Computed values

| compound | symmetry | case | functional | remark | result |
|---|---|---|---|---|---|
| AlMe2Cl adsorbed on diamond(100)-(2×1), with one H on each dimer atom | - | adsorbed without dissociation, 0.99/nm² | r2SCAN+rVV10 | - | surface deformation energy 0.01 eV; E(adsorbate in adsorbed geometry) − E(relaxed free adsorbate) 0.03 eV; interaction energy (E_int) of the distorted fragments, adsorbate and surface -0.49 eV; nonlocal dispersion contribution to the adsorption energy -0.32 eV |
| the gas-phase reaction Si(NH2)(OMe)3 → Si(OMe)3 + NH2 | - | - | ωB97M(2)//PBE0-D3(BJ) | not checked against measurements | bond dissociation energy at 298 K (as an enthalpy) 486.8 kJ/mol |
| gaseous SiF3(OiPr)⁻ | - | doublet, anion of: trifluoro(isopropoxy)silane | ωB97X-D3(BJ) | the ion is at best metastable | largest ∠F–Si–O 106 deg |
| gaseous TaF5(PMe3) | - | name: pentafluoro(trimethylphosphine)tantalum | ωB97M-V//ωB97X-D3(BJ) | not checked against measurements | ionisation energy (vertical) 10.31 eV; IE_ad (cation made up of loosely associated fragments) 8.75 eV; adiabatic electron affinity 0.64 eV; vertical detachment energy of the anion 1.40 eV |
| HF* + * → F* + H* on Ni/Si-terminated NiSi(111), with * a surface site | - | - | RPBE//rev-vdW-DF2 | - | activation energy from the adsorbed reactant 0.35 eV; saddle-point energy with respect to the gaseous reactant 0.30 eV |
| the gas-phase dissociative electron attachment e⁻ + TaCl5(CO) → TaCl5⁻ + CO | - | - | B2GP-PLYP-D3(BJ)//ωB97X-D3(BJ) | not checked against measurements | thermochemical threshold at 0 K -2.01 eV |
| monoclinic HfO2 | P21/c | C on O's site, charge +1, spin 1/2, on the O site with 3 Hf at a mean 2.08 Å, about C1 symmetry, nucleus: O with 4 Hf at 2.12 to 2.24 Å, 2.68 Å from the atom with the most spin | HSE06 | - | integrated p spin density inside the atomic PAW sphere 0.008 electrons |
| O atom adsorbed on the surface of a freestanding 1T-ZrSe2 monolayer | - | - | HSE06 | the same atoms are lower as another defect; such sites, shapes and spins missed their lab check | overall spin moment when the charge is -2 0.0 μB; nearest-neighbor O–Zr distance in charge state -2 1.75 Å; vertical height of O above the outermost atomic layer of the monolayer, charge state -2 1.22 Å; Bader partial charge on the O atom, cell charge -2 -1.02 e |
| amorphous SiO2 with 4.1 OH per nm² | - | MoO2Cl2 adsorbed on a full inhibitor layer of (diethylamino)trimethylsilane (bound by SiMe3(NEt2) + H* → SiC3H9* + C4H11N; 2.8 per nm²), 1.45 nm² cell, gas at 10 Pa | transition-state theory on rev-vdW-DF2//r2SCAN+rVV10 | not checked against measurements; one patch of a glass that a learned potential made; the slab has a lower form; with estimated vibrations | base-10 logarithm of the equilibrium fractional coverage of the intact adsorbate at 400 °C, without reactions -10.5 |
| cyclo[CH(SiH3)CHCHCHCH] adsorbate on CsCl-type RuSi(110), Ru/Si-terminated | - | - | detailed balance with unit sticking on rev-vdW-DF2 | this method missed its lab check on binding energies | lg(k_des/s⁻¹) at T = 200 °C -6.7; lg(k_des/s⁻¹) at T = 300 °C -2.1; lg(k_des/s⁻¹) at T = 400 °C 1.0 |
| bare TiN(100) | - | N atom (bonded to C and N, and to Ti of the surface) of intact adsorbed 1,2,4-triazole, coverage 0.86 per nm² | r2SCAN ΔSCF on r2SCAN+rVV10 geometries | its lab check passed, but had no case like this | N 1s BE (vs. EF, one-point calibration to experiment) 400.44 eV; N 1s BE shift from the substrate signal 3.22 eV; initial-state contribution to the substrate-referenced nitrogen 1s binding-energy shift 2.63 eV; N 1s final-state shift vs. the substrate line 0.59 eV |
| (11-25)[1-100] symmetric tilt grain boundary of hcp Hf | - | - | r2SCAN + Landauer transport | this method missed its lab check; a lower structure may exist; may depend on the cell's size | AR 2.96 fΩ m²; average probability of electron reflection 62.5 %; area-normalized Landauer conductance 0.2116 ×10¹⁵ S/m² |
| GaN | - | F_N, 1×10²⁰ cm⁻³ of defects in the +2 charge state, neglecting phonon-carrier scattering | HSE06 (partly with r2SCAN force constants) + T-matrix and Boltzmann transport | the same calculation in r2SCAN missed its lab check on dopants that give free carriers | mean phonon-defect scattering rate at 1 THz (mass perturbation only) 0.00021 ns⁻¹; mean phonon-defect scattering rate at 1.5 THz (mass perturbation only) 0.0011 ns⁻¹; mean phonon-defect scattering rate at 2 THz (mass perturbation only) 0.0033 ns⁻¹; mean phonon-defect scattering rate at 3 THz (mass perturbation only) 0.017 ns⁻¹; mean phonon-defect scattering rate at 4 THz (mass perturbation only) 0.063 ns⁻¹; mean phonon-defect scattering rate at 6 THz (mass perturbation only) 0.10 ns⁻¹ |
| a-InGaZnO4 at a low density of 5.53 g/cm³ | - | In atom (bonded to 5 O; to 6 O without the defect; 2.44 Å from the defect) at an O vacancy holding two H (charge +2; as one H on metal and a hydroxyl; the missing O was bonded to 3 In and 1 Ga; nearest metals Ga at 1.9 Å, In at 2.3 Å, In at 2.4 Å, In at 2.6 Å and In at 3.5 Å) | r2SCAN | such values missed their lab check, which had only other elements; a learned potential made the glass; includes a lasting rearrangement of the glass | ¹¹⁵In quadrupolar coupling constant C_Q -226 MHz; asymmetry parameter η of the electric field gradient tensor 0.39 |
| SiMe3(OMe) adsorbed on bare α-MoO3(010) | - | adsorbed without dissociation, 0.77/nm² | RPBE-D3//r2SCAN+rVV10 | not checked against measurements; at best metastable, as a reacted form is lower in r2SCAN+rVV10 | adsorption energy (negative if bound) -0.34 eV |
| isolated neutral S–Sc diatomic system | - | spin treatment: unrestricted, state: lowest found | scalar-relativistic CCSD(T) | unlike r2SCAN's | net unpaired electron count at an internuclear distance of 1.2 Å 1 |
| Al7InN8 | Cm | P_i, chemically ordered alloy, μ_P − μ_P(element) = -1.29 eV | r2SCAN with HSE06 band edges | a lower state may be missing; an unsure finite-size correction; not checked against measurements | energy of formation for net charge +3 with the electron chemical potential at the VBM 1.27 eV |
| clean W(110) | - | reaction [C7H5O]* + MoCl5 → Cl* + [C7H5O]MoCl4* at a full inhibitor layer of benzaldehyde (bound by benzaldehyde → C7H5O* + ½ H2; 2.0 per nm²), lateral cell area 1.48 nm², under 10 Pa of gas | transition-state theory on r2SCAN+rVV10 | not checked against measurements; the product can fall back, so it assumes a further step that takes 1 s; with estimated vibrations | lg(r_net / s⁻¹) per site, competing pathways excluded, T = 250 °C -0.4; lg(r_net / s⁻¹) per site, competing pathways excluded, T = 400 °C 1.0; lg(r_net / s⁻¹) per site, competing pathways excluded, T = 550 °C 0.4 |
| MoP | P-6m2 | free-standing 0.92 nm diameter [10-10] nanowire, 26 atoms/cell, cell formula Mo13P13, 300 K, I ∥ wire axis | PBEsol + non-self-consistent spin-orbit coupling on rescaled r2SCAN geometries | not checked against measurements; functionals differ widely on its moments | ballistic conductance 3.13 G₀; specific ballistic conductance Gb/A 0.367 ×10¹⁵ S/m²; ballistic conductance per unit area normalised by its bulk value 0.593; σ/σ_bulk in the constant relaxation time approximation with τ = τ_bulk 0.176 |
| bare Ru(0001) | - | reaction Ru(dmbd)(CO)3 → C9H9O3Ru* + H* (by C-H scission; Ru(dmbd)(CO)3 = tricarbonyl(2,3-dimethylbutadiene)ruthenium) at a full inhibitor layer of butylphosphonic acid (bound by BuPO3H2 → PC4H10O3* + ½ H2; 5.7 per nm²), less one molecule per cell,, 1.57 nm² cell | rev-vdW-DF2//r2SCAN+rVV10 | not checked against measurements; from a constrained structure, not a true saddle; the reference layer relaxed to a lower form | transition-state level, with the zero of energy at the separated reactants 3.68 eV; activation energy from the adsorbed state 4.03 eV; change in transition-state energy due to the inhibitor (inhibited − uninhibited, most favorable site on each) 6.86 eV |
| initially bare Ni(111), after adsorbing 19.2 S per nm² | - | reaction H2S(g) → S(surface) + H2(g), 0.62 nm² cell | RPBE//r2SCAN+rVV10 | r2SCAN+rVV10 missed its lab check; a rebuilt layer, which a real surface needn't reach; its electronic state is in doubt | average reaction energy from zero to this coverage -0.56 eV |
| interstitial H near the interface of Si4O5N2 on Si(001) | - | 0.5 Å into the Si from interface 2, bonded to 1 N at charge +1, bonded to 1 Si at charge -1 | HSE06 | one site in one model; its depth differs with its charge; this method missed its lab check | spacing of the (q/q−1) and (q+1/q) charge transition levels, U_eff = ε(q/q−1) − ε(q+1/q), at q = 0 -0.80 eV |
| a free-standing (111) film of 5 cation layers cut from polar orthorhombic (Pca21) ZrO2 | - | polar axis c, with 1 NH3 taken up on each face per 46 Å² cell | r2SCAN+rVV10 | not checked against measurements; includes the effect of the field from its faces' net charge | excess stress per surface in the direction of the 7.17 Å cell edge (positive values tensile) 1.94 N/m; excess stress per surface transverse to the 7.17 Å cell edge (positive values tensile) 1.42 N/m; magnitude of the excess stress σxy per face (x along the 7.17 Å cell edge) 0.30 N/m |
| wurtzite AlN with O on 6.25% of the anion sites and compensating vacancies on 2.08% of the cation sites | - | (0001) film at 0% biaxial strain, Al47N45O3 cell, single domain | r2SCAN+rVV10 | not checked against measurements | piezoelectric constant e33 1.47 C/m²; piezoelectric constant e31 -0.64 C/m²; piezoelectric constant e15 -0.32 C/m²; effective piezoelectric stress coefficient e31,f of a clamped film -1.07 C/m² |
| EtSH adsorbed on hydroxylated bixbyite In2O3(111), with 3.4 bridging OH per nm² | - | adsorbed without dissociation, 0.56/nm² | r2SCAN+rVV10 | at best metastable, as a reacted form is lower in r2SCAN+rVV10 | shortest S_ads–In_surf bond distance 2.80 Å |
| gas-phase reaction SnMe2(OH)2 → SnMe2(OH) + OH | - | - | a collision-limit estimate on CCSD(T)//PBE0-D3(BJ) | not checked against measurements | upper-limit estimate of log10(k∞ / s⁻¹) at T = 200 °C -26.1; upper-limit estimate of log10(k∞ / s⁻¹) at T = 300 °C -18.4; upper-limit estimate of log10(k∞ / s⁻¹) at T = 400 °C -13.0 |
| O on Se's site in free-standing monolayer WSe2 (2H) under 2% biaxial tension | - | - | r2SCAN+rVV10 | not checked against measurements | formation enthalpy of the neutral defect with respect to O2(g) and Se(s) -1.43 eV |
| one V atom on free-standing graphene with a 21.8° tilt boundary of pentagons and heptagons | - | - | rev-vdW-DF2 on r2SCAN+rVV10 geometries | the same calculation in r2SCAN+rVV10 missed its lab check | E_bind at the most favourable binding site, free-atom reference, positive when bound 1.97 eV; ETS − E_free atom for penetration through the sheet 1.98 eV; ΔE at the most stable site, relative to an adatom on the defect-free sheet -0.71 eV; energy difference between the penetration transition state and an adatom on the pristine sheet, positive if the transition state is higher 3.24 eV |
| SiCl4 on the fully Ge–H terminated Ge(111) surface | - | adsorbed without dissociation, 0.80/nm² | r2SCAN+rVV10 | not checked against measurements | adsorption energy (negative if bound) -0.27 eV |
| Li2AgAl | F-43m | - | r2SCAN + SOC | not checked against measurements | squared free-carrier (Drude) plasma energy 60.5 eV² |
| Ge dangling-bond centre with two Ge and one Si neighbours near the interface of SiO2 and relaxed Si0.25Ge0.75(001) | - | located in Si0.25Ge0.75, interface 2 at a distance of 0.5 Å | r2SCAN | one site in one model; shallow levels aren't counted | lowest-energy charge state over the entire Si0.25Ge0.75 bandgap -1 e |
| NbZrP | Pnma | after r2SCAN structural relaxation, unit cell with b < a < c | r2SCAN + SOC + Boltzmann transport with a constant relaxation time | the same calculation in r2SCAN missed its lab check on Hall coefficients for a constant mean free path | low-field Hall coefficient R0 for H ∥ a at T = 295 K -2.75 ×10⁻¹⁰ m³/C; normal Hall coefficient at 295 K (low field along b, negative for n-type conduction) -7.86 ×10⁻¹⁰ m³/C; ordinary Hall resistivity per unit field ρH/B at 295 K for weak B along c (negative for electron-like conduction) -8.80 ×10⁻¹⁰ m³/C; direction-averaged initial slope dρ_H/dB of the ordinary Hall resistivity at 295 K (negative if electron-like) -6.47 ×10⁻¹⁰ m³/C |